Calculated properties

CdAc in Pm-3m was studied in r2SCAN meta-GGA, where its electron occupation of the 6d subshell per actinium atom equals 2.7, its actinium 6d band centre (filled states only, Fermi level at zero) equals -1.73 eV, its electron occupation of the 5f subshell per actinium atom equals 0.4, its actinium 5f band centre (filled states only, Fermi level at zero) equals -1.56 eV, its electron occupation of the 4d subshell per cadmium atom equals 9.9 and its cadmium 4d band centre (filled states only, Fermi level at zero) equals -9.02 eV.

Within r²SCAN+U, BaCuSi2O6 in I41/acd is found to have a largest sphere-integrated spin magnetic moment of 0.70 μ_B, an average spin splitting in the highest 1 eV of occupied states of 0.009 eV, a splitting between spin-up and spin-down bands averaged over the bottom 1 eV of empty states of 0.00 eV and an energy of the lowest competing magnetic order relative to the lowest altermagnetic order of 0.0 meV per magnetic atom.

CdSe (cadmium selenide) in Fm-3m was studied in HSE06 + SOC, where its average electron effective mass equals 0.18 mₑ. In the lab, CdSe (phase not stated) shows an electron mass of 0.13 m_e (300 K, zincblende and wurtzite not distinguished).

Within r2SCAN meta-GGA, GaTi<sub>2</sub>Hf in Cmcm is found to have a Bader partial charge averaged over Hf sites of 1.25 e, a Bader partial charge averaged over Ti sites of 0.35 e and a Bader partial charge averaged over Ga sites of -1.96 e.

Pt<sub>4</sub>Sr<sub>4</sub>Si in P4<sub>2</sub>/n was studied in r2SCAN meta-GGA, where its Bader partial charge averaged over Sr sites equals 1.35 e, its Bader partial charge averaged over Pt sites equals -1.71 e and its Bader partial charge averaged over Si sites equals 1.46 e.

SrLaAuSi3 in Fmmm was studied in r2SCAN meta-GGA, where its Bader partial charge averaged over Sr sites equals 1.37 e, its Bader partial charge averaged over La sites equals 1.55 e, its Bader partial charge averaged over Au sites equals -1.47 e and its Bader partial charge averaged over Si sites equals -0.48 e.

Ga<sub>3</sub>Cu<sub>4</sub>RhLa<sub>2</sub> in P-4m2 was studied in r2SCAN meta-GGA, where its enthalpy of formation equals -0.42 eV/atom.

Within r²SCAN shifted to the HSE06 gap, Tc<sub>2</sub>CaBa<sub>3</sub>N<sub>6</sub> in P-3m1 is found to have a calculated onset–gap separation (E<sub>onset</sub> − E<sub>gap</sub>) of 0.37 eV, a direct-transition absorption onset at α = 10 × 10⁴ cm⁻¹ of 2.99 eV, an absorption coefficient at 589 nm from direct transitions of 0.51 per μm and a photovoltaic efficiency limit of a 0.5 μm film from direct optical transitions of 14.9 %.

Within r2SCAN meta-GGA, Ti4GaAl in P4/mmm is found to have an intensity reflection coefficient at 450 nm of 54 %, an intensity reflection coefficient at 550 nm of 54 %, an intensity reflection coefficient at 633 nm of 58 % and an intensity reflection coefficient at 650 nm of 59 %.

Within r²SCAN+rVV10, AuAgBa<sub>4</sub>I<sub>2</sub> in P2/m is found to have a L* (CIELAB colour) of 52, a CIE 1976 a* coordinate of 14, a CIELAB b* of 9 and a metric chroma C*<sub>ab</sub> of 17.

Within r²SCAN+U, CoCuTl2F6 in I4/mmm is found to have an electric field gradient (EFG) V<sub>zz</sub> at thallium nuclei of -1.37 ×10²¹ V/m², a Tl-site field-gradient asymmetry parameter of 0.09, an electric field gradient (EFG) V<sub>zz</sub> at copper nuclei of 24.7 ×10²¹ V/m², a Cu-site field-gradient asymmetry parameter of 0.01, a magnitude of the Cu quadrupole coupling constant of 131 MHz and a Cu NQR frequency ν<sub>NQR</sub> (highest line) of 65.7 MHz.

InPt<sub>2</sub>SrGe in P4/nmm was studied in r2SCAN meta-GGA, where its Sr 4d PDOS at E<sub>F</sub> (states/eV/Sr atom) equals 0.46, its Pt 5d PDOS at E<sub>F</sub> (states/eV/Pt atom) equals 0.32, its In 5s PDOS at E<sub>F</sub> (states/eV/In atom) equals 0.054, its In 5p PDOS at E<sub>F</sub> (states/eV/In atom) equals 0.60, its Ge 4s PDOS at E<sub>F</sub> (states/eV/Ge atom) equals 0.062 and its Ge 4p PDOS at E<sub>F</sub> (states/eV/Ge atom) equals 0.45.